Calculated properties

Within r2SCAN+rVV10, the reaction Al(iBu)3 → C12H26Al* + H* (by C-H scission; Al(iBu)3 = triisobutylaluminium) at a full inhibitor layer of aniline (bound by aniline → C6H6N* + ½ H2; 1.9 per nm²) on clean Ru(0001) surface (1.57 nm² supercell) is found to have a net Bader charge of the reacting Ru atom at the TS of 0.06 e, a net Bader charge of the reacting C atom at the TS of -0.15 e and a net Bader charge of the reacting H atom at the TS of -0.02 e.